tetragonal LiCa2InO4 in P4/mmm by rSCAN → density of electronic states g(E) within roughly 0.2 eV on either side of the Fermi level 0.092 states/eV per atom
monoclinic CoPdSi2 in P21/m by MACE-MPA-0 (machine-learned potential) → E_form -0.55 eV atom⁻¹
rhombohedral MgFeO3 in R-3, +2% biaxial strain parallel to (0001), zero out-of-plane strain by PBE (remark: doubtful: the average over energy may be far from the value at the Fermi level itself, and can even change the other way) → density of electronic states g(E) within roughly 0.2 eV on either side of the Fermi level 0.607 states/eV per atom
In2SeS in R3m, +1.5% biaxial strain in the (0001) plane, other dimensions held by PBE+D3(BJ) → min. optical phonon freq. at Γ (imag. as negative) 41.47 cm^-1